DFT-LDA gives a neutral C vacancy (next to 6 Ta) in Ta2NbC3 (P-3m1) (24-atom cell) a density of states within about 0.4 eV of the Fermi energy of 0.370 states/eV per atom.